Calculations on the reaction Se-Se + H2S → Se-SH + H-Se of one molecule with one Se-Se bond in GeSe2 (amorphous) (at one 2.34 Å bond picked for a low transition state, with the attacked Se bonded to 1 Se and 1 Ge, and the leaving Se to 1 Se and 1 Ge at an angle of 102° to the bond) with r2SCAN+rVV10 (remark: barely checked against measurements; a learned potential made the glass; other bonds change too; probably about 0.2 eV too low, to judge by coupled cluster on molecules) yield a transition-state energy (relative to the free gas and the empty glass) of 1.30 eV and an activation barrier (from the molecule's lowest state beside the bond) of 1.53 eV.
With r2SCAN+rVV10, we obtain for the reaction Si-O + HF → Si-F + H-O of one molecule with one Si-O bond in CaMgSi2O6 (amorphous) (at one 1.62 Å bond picked for a low transition state, with the attacked Si bonded to 4 O, and the leaving O to 1 Si and 2 Mg at angles of 110° and 120° to the bond) (remark: barely checked against measurements; a learned potential made the glass; other bonds change too; probably about 0.2 eV too low, to judge by coupled cluster on molecules; the search is unsure in glasses with a metal; the highest of 2 saddles; the attacked bond doesn't fully break) a transition-state energy (relative to the free gas and the empty glass) of -0.49 eV.